Calculated properties

Sn substituting for Sb (site 1 of 3) in hexagonal Sb2Te (P-3m1) (1 in 24) was studied in PET-MAD-S 1.6 (machine-learned potential) (remark: doubtful: it includes the strain energy of another functional's geometry), where its substitution energy equals 0.1 eV. Within r2SCAN, In<sub>Nb</sub> in L12 NbRu<sub>3</sub> (No. 221) (1 in 8) is found to have a density of states within about 0.4 eV of the Fermi level of 1.104 states/eV per atom. The (110) surface of Zr3Fe2Ir (P4/mmm) (4.5 Å film) was studied in HSE06, where its work function equals 3.9 eV. Ca<sub>4</sub>LaTe<sub>8</sub>Y<sub>3</sub> (No. 166) was studied in LDA, where its density of states within about 0.4 eV of the Fermi level equals 0.430 states/eV per atom. Within r2SCAN, Se<sub>Sb</sub> (next to 1 Ga and 3 In) in As<sub>5</sub>Ga<sub>6</sub>In<sub>2</sub>Sb<sub>3</sub> (No. 156) (1 in 9) is found to have a substitution energy of -0.8 eV. Within AM05, Ca8PtIn2 (C2/m) is found to have a density of states within about 0.4 eV of the Fermi level of 0.747 states/eV per atom. Within vdW-DF2, the (11-20) surface of AlMg<sub>2</sub>Pd<sub>4</sub>Y (No. 166) (11.3 Å film) is found to have a work function of 4.2 eV. Neutral Te<sub>Sn</sub> in a sheet of Se<sub>6</sub>Sn<sub>2</sub>Te (27-atom cell) was studied in HLE17, where its electron affinity equals 6.2 eV. The (110) surface of SrScCuTe3 (Cmcm) (8.0 Å film) was studied in HSE06, where its calculated smallest direct gap equals 2.087 eV. Within r2SCAN+D3(BJ), an ultrathin sheet of FIrS (No. 156) (2 layers) (remark: doubtful) is found to have an ionization potential of 5.2 eV. Within r2SCAN+D3(BJ)-ATM, neutral V<sub>Ta</sub> in InNb<sub>6</sub>Ta (No. 200) (32-atom cell, from the pure elements) (remark: doubtful: it includes the strain energy of another functional's geometry) is found to have a formation energy of 3.6 eV. Within r2SCAN, Bi<sub>2</sub>MnS<sub>4</sub> (No. 12) (remark: not the ground state) is found to have a largest spin moment on one atom of 4.483 μB. Mn substituting for Cd in chalcopyrite CdSnAs2 (I-42d) (1 in 8) was studied in r2SCAN, where its net spin moment of the cell equals 5 μB and its largest spin moment on one atom equals 4.352 μB. Within HSE06, F<sub>9</sub>Ga<sub>2</sub>Sc (No. 164) is found to have a calculated band gap of 8.2 eV. Within LDA, a neutral Se vacancy in AgMnSe2 (P-3m1) (36-atom cell) is found to have a density of states within about 0.4 eV of the Fermi level of 0.386 states/eV per atom, a spin polarisation near the Fermi level of 73.97 %, a net spin moment of the cell of 36.02 μB and a largest spin moment on one atom of 4.312 μB. GeMg<sub>4</sub>O<sub>8</sub>Sn (No. 216) was studied in r2SCAN, where its transverse speed of sound in a polycrystal equals 4.310 km/s and its elastic Debye temperature equals 649.8 K.